Crystal	System	Functional	Remark	Result
bare TiN(100)	H2 adsorbed on a full inhibitor layer of benzotriazole (bound by benzotriazole → C6H4N3* + ½ H2; 5.0 per nm²), 1.78 nm² cell, gas at 10 Pa	transition-state theory on optB88-vdW//r2SCAN+rVV10	r2SCAN+rVV10 missed its lab check on layers' densities and losses	log10 θeq of the intact molecule at 250 °C, neglecting reactions -9.2
clean Ta(110) surface	HfCl4 adsorbed on a full inhibitor layer of aniline (bound by aniline → C6H6N* + ½ H2; 2.4 per nm²), less one molecule per cell,, surface cell area 1.23 nm², p = 10 Pa	transition-state theory on optB88-vdW//r2SCAN+rVV10	not checked against measurements; with estimated vibrations	log10 θeq of the intact molecule at 250 °C, neglecting reactions 0.0
θ-TaN(0001) slab with a complete layer of NH sitting where the next N atoms would be	tetrakis(dimethylamido)hafnium adsorbed, surface cell area 0.89 nm², p = 10 Pa	transition-state theory on r2SCAN+rVV10	not checked against measurements; a structure isn't fully relaxed	log10 θeq of the intact molecule at 250 °C, neglecting reactions -7.1
clean W(110) surface	MoCl5 adsorbed on a full inhibitor layer of acetone (bound by acetone → C3H5O* + ½ H2; 4.7 per nm²), surface cell area 1.48 nm², p = 10 Pa	transition-state theory on optB88-vdW//r2SCAN+rVV10	not checked against measurements; each molecule is taken to wait as the bound ion; the adsorbed precursor is ionized, so this holds only at about one per cell; with estimated vibrations	log10 θeq of the intact molecule at 400 °C, neglecting reactions -0.7